formula & case & functional & remark & result \\
\hline
famatinite (Cu$_3$SbS$_4$) & - & r2SCAN + spin-orbit coupling & The undoped crystal's own electrons and holes change the coefficient by 10 μV/K or more up to 10²¹ per cm³ at 300 K, up to 10²¹ at 600 K and up to 10²¹ at 900 K, and the second set's often at heavier doping and lower temperature too. Those values hang on the overlap, and on giving electrons and holes the same relaxation time. r2SCAN can close a real gap. HSE06 gives these bands a gap of 0.43 eV & intrinsic S at T = 300 K (DOS scattering model) -10 μV/K; intrinsic S at T = 600 K (DOS scattering model) -8 μV/K; intrinsic S at T = 900 K (DOS scattering model) -1 μV/K \\
orthorhombic barium germanate & hole-type charge carriers & r2SCAN + spin-orbit coupling & The holes are so heavy that they may hop rather than move in bands, which the calculation assumes & Seebeck coefficient (1e+18 cm⁻³ doping, 300 K) 787 μV/K; Seebeck coefficient (1e+19 cm⁻³ doping, 300 K) 588 μV/K; Seebeck coefficient (1e+20 cm⁻³ doping, 300 K) 391 μV/K; Seebeck coefficient (1e+21 cm⁻³ doping, 300 K) 199 μV/K \\